Compound & Space group & Functional & Result \\
\hline
KLi6BiO6 & R-3m & r2SCAN shifted to the HSE06 gap & refractive index at 589 nm (across c) 1.89; refractive index at 589 nm (along c) 1.86 \\
Cl$_{4}$Ge$_{3}$S & Cc & r2SCAN+rVV10 shifted to the HSE06 gap & refractive index at 589 nm (along c) 2.18; refractive index at 589 nm (perpendicular to the bc plane) 2.34; refractive index at 589 nm (along b) 2.42 \\
H$_{5}$Rb & C2/m & r2SCAN shifted to the HSE06 gap & refractive index at 589 nm (along b) 1.61; refractive index at 589 nm (at 63° from a) 1.61; refractive index at 589 nm (at 26° from c) 1.98 \\
CeCsNaO$_{3}$ & P2$_{1}$/m & r2SCAN shifted to the HSE06 gap & refractive index at 589 nm (at 32° from c) 1.77; refractive index at 589 nm (at 51° from a) 1.89; refractive index at 589 nm (along b) 1.91 \\
Cu$_{2}$Se$_{3}$Ti & C2/m & r2SCAN shifted to the HSE06 gap & refractive index at 589 nm (at 18° from c) 3.80; refractive index at 589 nm (along b) 3.84; refractive index at 589 nm (at 13° from a) 4.23 \\
FO$_{12}$Sc$_{3}$Se$_{4}$ & P6$_{3}$ & r2SCAN shifted to the HSE06 gap & refractive index at 589 nm (across c) 1.90; refractive index at 589 nm (along c) 1.94 \\
Li3PaI2Cl6 & C2/m & r2SCAN+rVV10 shifted to the HSE06 gap & refractive index at 589 nm (at 12° from c) 2.05; refractive index at 589 nm (along b) 2.16; refractive index at 589 nm (at 11° from a) 2.18 \\
H$_{8}$N$_{2}$S$_{5}$ & P2$_{1}$/c & r2SCAN+rVV10 shifted to the HSE06 gap & refractive index at 589 nm (along b) 2.06; refractive index at 589 nm (at 16° from a) 2.14; refractive index at 589 nm (at 31° from c) 2.31 \\
Li$_{4}$SbSe$_{8}$Y$_{3}$ & R$\bar{3}$m & r2SCAN shifted to the HSE06 gap & refractive index at 589 nm (across c) 3.10; refractive index at 589 nm (along c) 2.86 \\
AsMgS$_{3}$ & C2/m & r2SCAN+rVV10 shifted to the HSE06 gap & refractive index at 589 nm (perpendicular to the ab plane) 2.31; refractive index at 589 nm (along a) 2.66; refractive index at 589 nm (along b) 2.66 \\
C$_{4}$H$_{10}$Bi & P2$_{1}$/c & r2SCAN shifted to the HSE06 gap + spin-orbit coupling & refractive index at 589 nm (at 52° from a) 1.98; refractive index at 589 nm (along b) 2.12; refractive index at 589 nm (at 29° from c) 2.24 \\
Li$_{3}$PuS$_{6}$Y$_{2}$ & C2/m & r2SCAN shifted to the HSE06 gap & refractive index at 589 nm (nearly perpendicular to the ab plane) 2.25; refractive index at 589 nm (along b) 2.42; refractive index at 589 nm (at 6° from a) 2.42 \\